Computed values

We ran PET-OMAD-S (machine-learned potential) on KCdBiCl6 (P312) (remark: without LO-TO splitting) and found that its highest-frequency Γ mode without LO–TO splitting is 243 cm⁻¹.
When CsLaSe2O8 (P-3m1) (on the lattice of CsLaS2O8) is calculated with r²SCAN, the static dielectric constant is 6.4.